DFT results

[ωB97M-V//ωB97X-D3(BJ)] gaseous WF5(NH2), name: amidopentafluorotungsten: W 5d share of the extra electron's orbital in the relaxed anion = 69 %, F 2p share of the extra electron's orbital in the relaxed anion = 22 %, share of the extra electron's orbital in the relaxed anion that lies outside the free atoms' occupied shells = 6 %, root-mean-square radius of the extra electron's orbital in the relaxed anion = 1.4 Å
[rev-vdW-DF2] reaction Ti(NH2)F* + H* → Ti(NH2)* + HF* on the N/Ti-terminated TiN(100) surface (remark: this method missed its lab check; freeing the products takes more than this barrier; a much lower path may exist; a reactant or product has no intact minimum): activation barrier from the separately adsorbed reactants = 2.54 eV
[B2GP-PLYP-D3(BJ)//ωB97X-D3(BJ)] gas-phase dissociative ionization e⁻ + GaMeCl2 → GaMeCl + Cl⁺ + 2 e⁻ (remark: not checked against measurements): thermochemical threshold energy at 0 K = 17.25 eV
[DD-r2SCAN] rhombohedral LaAlO3 in R-3c, substitutional germanium impurity at the aluminum site (GeAl), most stable geometry for each charge state (remark: rough, as the host's stress is far from linear; not checked against measurements): relaxation volume (charge +1, Fermi level at the valence band top) = 1.4 Å³, relaxation volume (charge +1, Fermi level at the conduction band bottom) = 0.0 Å³, slope of the formation energy with tensile biaxial strain in the (001) plane (charge +1, Fermi level at the valence band top) = -31 meV/%, slope of the formation energy with tensile strain under uniaxial stress along [100] (charge +1, Fermi level at the valence band top) = -7 meV/%
[r2SCAN] amorphous InGaZnO4, Ga atom (bonded to 4 O; 3.88 Å from the defect) at an O vacancy holding two H (charge +2; as one H on metal and a hydroxyl; the missing O was bonded to 3 In and 1 Zn; nearest metals In at 2.0 Å, In at 2.3 Å, In at 2.4 Å, Zn at 2.4 Å and Zn at 3.0 Å) (remark: such values missed their lab check; a learned potential made the glass): quadrupole coupling C_Q of ⁷¹Ga = -9.6 MHz, field-gradient asymmetry η = 0.66
[harmonic transition-state theory on rev-vdW-DF2] the reaction Ni(CH2CHCH2)2* + H* → Ni(CH2CHCH2)* + CH3CHCH2* on Al/Ni-terminated NiAl(110) (remark: this method missed its lab check on barriers): log10 of the forward rate constant in s⁻¹ (200 °C, per site at unit coverages) = 7.1, log10 of the forward rate constant in s⁻¹ (300 °C, per site at unit coverages) = 8.4, log10 of the forward rate constant in s⁻¹ (400 °C, per site at unit coverages) = 9.3, log10 of the backward rate constant in s⁻¹ (300 °C, per site at unit coverages) = 2.5
[r2SCAN+rVV10] pyrrole adsorbed on bare Mo(110), coverage 0.89 per nm², intact: deformation energy of the surface = 0.28 eV, deformation energy of the adsorbate = 2.86 eV, interaction energy of the deformed adsorbate and surface = -5.63 eV, nonlocal dispersion term of the adsorption energy = -0.56 eV
[PBEsol on r2SCAN geometries] hexagonal GaN in P6_3mc, scandium at a substitutional gallium site at the extrinsic stacking fault on the (0001) plane, charge state 0 (remark: not checked against measurements): segregation energy (on the site nearest the fault plane, negative if bound) = 0.104 eV, segregation energy (on the lowest site near the fault, negative if bound) = 0.022 eV
[DD-RSH-CAM] FeSi-type RuSi, substitutional fluorine impurity at the silicon site (FSi) (remark: an unsure finite-size correction; a charge may not be stable; this method missed its lab check on levels): zero phonon line (electron capture at charge 0) = 0.29 eV, relaxation energy (electron capture at charge 0) = 0.17 eV, mean phonon energy (electron capture at charge 0) = 28 meV, lower bound on the Huang Rhys factor (electron capture at charge 0) = 6.1, classical barrier to nonradiative capture (electron capture at charge 0) = 0.02 eV
[r2SCAN] zinc blende Al0.75Sc0.25N with Zr on 6.25% of the cation sites and compensating vacancies on 2.08% of the cation sites, stress-free, one quasi-random Al32Sc12Zr3N48 cell (remark: not checked against measurements): energy relative to the wurtzite phase = 134.9 meV per formula unit
[LDA] wurtzite-structure AlN containing 12.5 at.% strontium and 12.5 at.% germanium relative to total cations, fully relaxed, single Al36Sr6Ge6N48 SQS (remark: not checked against measurements): lattice constant a = 3.192 Å, lattice constant c = 5.113 Å
[r2SCAN] diffusion of the Cu self-interstitial along the (101)[010] symmetric tilt grain boundary in θ-CuAl2 (remark: not checked against measurements; a lower structure of the clean boundary exists): segregation energy from the same defect in bulk CuAl2 (negative if bound) = -0.85 eV
[optB88-vdW//r2SCAN+rVV10] amorphous Al2O3 with 7.2 OH per nm², reaction O-[C4H12NSi]* + HfCl4 → O-HfCl3* + [C4H12NSi]Cl at a full inhibitor layer of bis(dimethylamino)dimethylsilane (bound by SiMe2(NMe2)2 + H* → SiC4H12N* + C2H7N; 1.8 per nm²), 1.11 nm² cell (remark: not checked against measurements; one patch of a glass that a learned potential made; the slab has a lower form): reaction energy (from the separated reactants to the adsorbed products) = -0.33 eV
[PBEsol] Pca2₁ HfO2 with 6.25% Te on the cation sites, zero stress, single Hf30Te2O64 SQS, homogeneous polarization switching via the tetragonal phase (remark: the same calculation in r2SCAN+rVV10 missed its lab check; the tetragonal structure is distorted; real films switch at far lower fields): intrinsic coercive field from the path's steepest slope (forward) = 22.0 MV/cm, intrinsic coercive field from the path's steepest slope (backward) = 22.2 MV/cm
[transition-state theory on rev-vdW-DF2//r2SCAN+rVV10] (2×2)-O/Ru(0001) with 1/4 ML of O at hcp sites, reaction Hf(NEtMe)4 → C12H31HfN4* + H* (by C-H scission, on the surface's metal atoms; Hf(NEtMe)4 = tetrakis(ethylmethylamido)hafnium), supercell area 1.01 nm², p_gas = 10 Pa (remark: this method missed its lab check on sticking probabilities; crowded by its periodic images; with estimated vibrations): Arrhenius activation energy of the reaction from the adsorbed state (250 °C) = 0.20 eV, log10 of the rate constant of the reaction from the adsorbed state in s⁻¹ (250 °C) = 12.2, log10 of the reverse rate constant in s⁻¹ (250 °C) = 12.6, log10 of the reaction probability per collision (250 °C) = 0.0
[DD-PBE0 on HSE06 geometries] bixbyite In2O3 in Ia-3, Ga on In's site next to a vacancy of In, charge 0, spin 1/2, on the In site with 6 O at a mean 2.19 Å and the In site with 6 O at a mean 2.19 Å, about C1 symmetry, nucleus: O with 1 O at 1.31 Å and 2 In at 2.44 to 2.47 Å, 1.31 Å from the atom with the most spin: isotropic ¹⁷O hyperfine coupling a = -45.7 MHz, axial ¹⁷O hyperfine coupling b (A∥ = a + 2b) = -81.3 MHz, net spin on the atom (in its Voronoi cell) = 0.462 electrons
[transition-state theory on optB88-vdW//r2SCAN+rVV10 (no better than guessing on published processes)] Cl-terminated Si(100)-(2×1) (one Cl per dimer atom) vs. a-HfO2 (6.7 OH/nm²), initial uptake of MoO2Cl2 after the inhibitor butanethiol (100 Pa; a full layer wherever it stays), precursor partial pressure 10 Pa (remark: r2SCAN+rVV10 missed its lab check on sticking probabilities; first steps on ideal surfaces, not a film's selectivity; one patch of a glass that a learned potential made; the limits are for a further step that takes 1 s or no time; this approach missed its lab check on selectivity): lower limit of log10 of the uptake rate on Cl-terminated Si over that on HfO2 (250 °C) = -13.8, upper limit of log10 of the uptake rate on Cl-terminated Si over that on HfO2 (250 °C) = -3.8
[rev-vdW-DF2] solid Hf2(C6H15NSi)2(NMe2)4 (C6H15NSi has SMILES CC(C)(C)[Si](C)(C)[N-2]), molecular crystal, space group P21/c, 2 formula units per primitive cell: density = 1.710 g/cm³, lattice constant along the unique axis = 13.465 Å
[ωB97M-V/C-PCM//B3LYP-D4] In-N bond breaking by HF(aq) in InN modeled as an InCl2(H2O)-NH2 cluster, 3 extra explicit H2O, [etchant] = 1 M, incoming ligand coordinates to the metal first (remark: this method missed its lab check; the change with temperature is unreliable; the metal has fewer neighbors than in many solids, so may react far more easily than its film; the metal may hold too few waters; ωB97M-V's barriers on metals are below measured ones): log10 of the Eyring rate per bond in s⁻¹ (80 °C, 1 mol/L of etchant) = 3.2
[transition-state theory on rev-vdW-DF2//r2SCAN+rVV10] clean (111) facet of Cu, reaction [C4H9S]* + Ru(dmbd)(CO)3 → [C4H9S]Ru(dmbd)(CO)2* + CO (Ru(dmbd)(CO)3 = tricarbonyl(2,3-dimethylbutadiene)ruthenium) at a full inhibitor layer of butanethiol (bound by BuSH → C4H9S* + ½ H2; 6.1 per nm²), less one molecule per cell,, supercell area 1.48 nm², p_gas = 10 Pa (remark: not checked against measurements; a higher saddle may lie on the way; a spectator ligand has slipped on or left its metal; with estimated vibrations): log10 of the net rate per site in s⁻¹, ignoring competing reactions (150 °C) = -42.0, log10 of the net rate per site in s⁻¹, ignoring competing reactions (250 °C) = -34.7, log10 of the net rate per site in s⁻¹, ignoring competing reactions (350 °C) = -29.6
[r2SCAN] amorphous In-Zn oxide (In:Zn = 1:1), In atom (bonded to 6 O; to 5 O without the defect; 2.91 Å from the defect) at an O vacancy (charge +2; the missing O was bonded to 2 In and 1 Zn; nearest metals In at 2.1 Å, Zn at 2.2 Å, In at 2.3 Å, Zn at 2.9 Å and In at 2.9 Å) (remark: not checked against measurements; a learned potential made the glass; without the cell's charged background, about 0.2 eV higher per unit of positive charge; with the core hole its sign may differ): initial-state In 1s binding-energy shift (relative to its element's mean in the defect-free film) = 0.07 eV, initial-state In 1s binding-energy shift (relative to the same atom without the defect) = -0.06 eV
[a collision-limit estimate on ωB97M-V//PBE0-D3(BJ)] gas-phase reaction Zr(iPr)4 → Zr(iPr)3 + iPr (remark: not checked against measurements): log10 of an upper bound on the high-pressure rate constant in s⁻¹ (200 °C) = -10.6, log10 of an upper bound on the high-pressure rate constant in s⁻¹ (300 °C) = -5.3, log10 of an upper bound on the high-pressure rate constant in s⁻¹ (400 °C) = -1.6
[r2SCAN ΔSCF] a-In–Ga–Zn–O with cation ratio In:Ga:Zn = 1:1:4, O atom (of a hydroxyl; neighbours Zn at 2.01 Å (which has 5 O), Zn at 2.05 Å (4 O), Zn at 2.12 Å (5 O); H at 0.976 Å; 0.98 Å from the defect) at an O vacancy holding two H (charge +2; as one H on metal and a hydroxyl; the missing O was bonded to 4 Zn; nearest metals Zn at 2.0 Å, Zn at 2.3 Å, Zn at 2.3 Å, Zn at 2.3 Å and Zn at 3.5 Å) (remark: a learned potential made the glass; without the cell's charged background, about 0.2 eV higher per unit of positive charge): core-level O 1s binding-energy shift (relative to its element's mean in the defect-free film) = 1.67 eV
[HSE06 on r2SCAN+rVV10 geometries] 3-layer MoSe2 with AbA BcB AbA stacking, stacking read from the bottom up, capitals denote anions, perpendicular displacement field D/ε0, positive from bottom to top, ions clamped (remark: not checked against measurements): out-of-plane electronic polarizability per area over ε0 (slope of the potential step against the field) = 16.59 Å
[transition-state theory on optB88-vdW//r2SCAN+rVV10] clean (110) facet of W, reaction Mo(MeCp)(CO)2(NO) → O* + C8H7MoNO2* (Mo(MeCp)(CO)2(NO) = dicarbonyl(methylcyclopentadienyl)(nitrosyl)molybdenum) at a full inhibitor layer of aniline (bound by aniline → C6H6N* + ½ H2; 2.0 per nm²), less one molecule per cell,, supercell area 1.48 nm², p_gas = 10 Pa (remark: not checked against measurements; with estimated vibrations): Arrhenius activation energy of the reaction from the adsorbed state (250 °C) = 0.48 eV, log10 of the rate constant of the reaction from the adsorbed state in s⁻¹ (250 °C) = 8.5, log10 of the reverse rate constant in s⁻¹ (250 °C) = -19.3, log10 of the reaction probability per collision (250 °C) = 0.0
[rev-vdW-DF2] Sn on W's site beside a vacancy of S in free-standing monolayer 2H-WS2 (remark: a lower bound, as the guest's own compounds aren't counted; not checked against measurements): formation energy when neutral (W-rich, with Sn from α-Sn) = 5.76 eV, formation energy when neutral (S-rich, with Sn from α-Sn) = 4.51 eV
[ωB97M-V//r2SCAN+rVV10] CoCl2 surface with (10-14) orientation, reaction Co* + en(g) → Co(en)* (en = ethylenediamine) at a top Co atom (originally bonded to 5 Cl), in-plane supercell area: 1.49 nm2 (remark: not checked against measurements): reaction energy of the ligand's uptake = -1.99 eV
[PBEsol] Ti5Si3 in P63/mcm, Ti on Si's site paired with one Si vacancy (remark: the same calculation in r2SCAN missed its lab check on diffusion in compounds; a lower path may exist): migration barrier (in the basal plane) = 3.29 eV, activation energy of diffusion, formation plus migration (in the basal plane, stoichiometric crystal at 300 °C) = 6.58 eV, migration barrier counted from the lowest metastable state on its path (in the basal plane) = 3.23 eV
[TASK on r2SCAN geometries] Si (Fd-3m) with Al on 0.781% of the Si sites (3.9×10²⁰ cm⁻³), periodic array of neutral dopants, at the undoped r2SCAN lattice, no spin-orbit coupling (remark: the same calculation in HSE06 missed its lab check): calculated change in the band gap on doping (between the host-like band edges) = -0.056 eV
[r2SCAN on HSE06 geometries] diamond cubic Si, hydrogen–oxygen complex (H_i–O_i), charge 0, spin 1/2, about Cs symmetry, nucleus: Si with 1 O at 1.65 Å and 3 Si at 2.33 to 2.35 Å, 4.47 Å from the atom with the most spin (remark: this charge is never the stable one; probably depends on the cell's size): net spin on the atom (in its Voronoi cell) = 0.010 electrons
[r2SCAN+rVV10//rev-vdW-DF2] reaction Rh(EtCp)(cod)* + O* → Rh(cyclo[CCH2CH2CHCHCH2CH2CH])(EtCp)* + OH* on Rh(211), cod: 1,5-cyclooctadiene (remark: this method puts whole depositions too far uphill; the slab's lower magnetic state isn't used): reaction energy (each species adsorbed separately) = -0.49 eV
[binary-encounter-Bethe (BEB) theory on Hartree-Fock orbitals with an ωB97M-V threshold] gaseous allyl, name: allyl radical (remark: not checked against measurements): total electron-impact ionization cross section at 10 eV = 0.230 Å², total electron-impact ionization cross section at 12 eV = 0.505 Å², total electron-impact ionization cross section at 15 eV = 1.13 Å², total electron-impact ionization cross section at 20 eV = 2.62 Å², total electron-impact ionization cross section at 30 eV = 4.99 Å², total electron-impact ionization cross section at 50 eV = 6.99 Å²